DFT results

OH-terminated amorphous SiO2 (4.1 OH nm⁻²), reaction O-[C4H12NSi]* + Hf(NEtMe)4 → O-Hf(NEtMe)3* + [C4H12NSi]NEtMe (Hf(NEtMe)4 = tetrakis(ethylmethylamido)hafnium) at a full inhibitor layer of bis(dimethylamino)dimethylsilane (bound by SiMe2(NMe2)2 + H* → SiC4H12N* + C2H7N; 2.1 per nm²), less one molecule per cell,, simulation cell cross-section 1.45 nm²
functional: rev-vdW-DF2//r2SCAN+rVV10
remark: not checked against measurements; one patch of a glass that a learned potential made; the reference layer relaxed to a lower form; the slab has a lower form
transition-state energy (relative to the separated reactants): 1.30 eV
activation barrier (from the adsorbed state): 2.15 eV
reaction energy (from the separated reactants to the adsorbed products): -0.41 eV
reaction energy (from the separated reactants to the separated products): 0.01 eV